Simulation summary

AlB2-type lutetium diboride | PET-OMAD-S (machine-learned potential) | C44 148.6 GPa | highest zone-center phonon frequency of the computed cell 712.5 cm⁻¹ | νH 0.197 | longitudinal wave speed cL in a polycrystal 5.998 km/s | polycrystalline shear wave velocity 3.684 km/s | Debye temperature from elastic constants 545.5 K
IrRu [P4/mmm, #123] | MACE-MPA-0 (machine-learned potential) | C44 293.7 GPa | νH 0.238 | longitudinal wave speed cL in a polycrystal 6.496 km/s | polycrystalline shear wave velocity 3.811 km/s | Debye temperature from elastic constants 519.4 K
Al4P3As [R3m] | PET-OMAD-S (machine-learned potential) | C44 35.99 GPa | νH 0.278 | empirical Vickers hardness estimate 6.202 GPa | longitudinal wave speed cL in a polycrystal 7.012 km/s | polycrystalline shear wave velocity 3.886 km/s | Debye temperature from elastic constants 466.8 K
zinc-blende carborundum, at 10 GPa | PBEsol | C44 261.2 GPa | νH 0.198 | longitudinal wave speed cL in a polycrystal 12.44 km/s | polycrystalline shear wave velocity 7.629 km/s | Debye temperature from elastic constants 1167 K; vs lab value: SiC (3C, F-43m) at ambient pressure: Debye temperature = 1200 K (quoted as acoustic-phonon Debye temperature, approximate); SiC (F-43m) at ambient pressure: Poisson's ratio = 0.21 (CVD, 99.9995% pure); SiC (P63mc): transverse speed of sound = 7.62 km/s (ceramic, pressureless sintered Regular Hexoloy, residual porosity, density 3.152 g/cm3, ultrasonic); SiC (cubic, F-43m) at ambient pressure: longitudinal speed of sound = 11.2 km/s; SiC (β (zincblende), F-43m) at ambient pressure: C44 = 252 GPa